First-principles data

L12 AuCu3 [Pm-3m], on the lattice of PdCu3 by DFT-PBE => lowest optical phonon frequency at Γ (imaginary shown as negative) 128.7 1/cm
rhombohedral Bi2Se3 [R-3m], under biaxial strain of +1.6% in the (0001) plane, other dimensions fixed by PBE+D3(BJ) => lowest optical phonon frequency at Γ (imaginary shown as negative) 41.83 1/cm
geikielite (MgTiO3), external pressure of 10 GPa by rigid-ion Morse (force field) => lowest optical phonon frequency at Γ (imaginary shown as negative) 242.4 1/cm
cubic TiGeO4 [F-43m] by MACE-MPA-0+D3(BJ) (machine-learned potential) => lowest optical phonon frequency at Γ (imaginary shown as negative) -86.54 1/cm
orthorhombic BiOBr [Pnma] by rVV10 => lowest optical phonon frequency at Γ (imaginary shown as negative) 35.79 1/cm
Na4Au2CTe [Amm2] by PET-OMAD-S (machine-learned potential) => lowest optical phonon frequency at Γ (imaginary shown as negative) 19.19 1/cm
trigonal ordered Mg0.5Zn0.5S0.5Se0.5 [P3m1], +1.6% uniaxial deformation along [0001], cell otherwise fixed by DFT-PBEsol => lowest optical phonon frequency at Γ (imaginary shown as negative) 40.95 1/cm, mean electronic dielectric constant ε_∞ 5.501, directionally averaged long-wavelength refractive index 2.345
rhombohedral PbZnSSe [R3m], with the lattice vectors of PbCdSSe by DFT-PBE => lowest optical phonon frequency at Γ (imaginary shown as negative) 34.00 1/cm, mean electronic dielectric constant ε_∞ 8.383, directionally averaged long-wavelength refractive index 2.895
rhombohedral AgNiAl3 [R3m] by EAM (force field) => lowest optical phonon frequency at Γ (imaginary shown as negative) 65.25 1/cm
SnGe [P63mc] by GFN1-xTB (tight binding) => lowest optical phonon frequency at Γ (imaginary shown as negative) 27.27 1/cm
trigonal Sc2GaN3 [P-3m1], under biaxial strain of -0.75% in the (0001) plane by MACE-MPA-0 (machine-learned potential) => lowest optical phonon frequency at Γ (imaginary shown as negative) 107.7 1/cm
monoclinic ordered TiSi0.5Ge0.5 [P2/m], -1.2% [100] uniaxial strain by DFT-PBE => lowest optical phonon frequency at Γ (imaginary shown as negative) 91.10 1/cm
hexagonal WHfMo2S8 [P-6m2] by GFN1-xTB (tight binding) (remark: doubtful: it relaxed to a cell whose proportions differ from the given one's by over 8%) => lowest optical phonon frequency at Γ (imaginary shown as negative) 13.83 1/cm
trigonal ZnSiN2 [P3m1], +0.8% [1-100] uniaxial strain by DFT-PBEsol => lowest optical phonon frequency at Γ (imaginary shown as negative) 161.4 1/cm
trigonal ordered In0.25Ga0.75Te [P3m1] by SevenNet-l3i5+D3(BJ) (machine-learned potential) => lowest optical phonon frequency at Γ (imaginary shown as negative) 18.04 1/cm
Sn7C [P-43m], -1.5% biaxial strain in the (001) plane by GFN1-xTB (tight binding) => lowest optical phonon frequency at Γ (imaginary shown as negative) -67.59 1/cm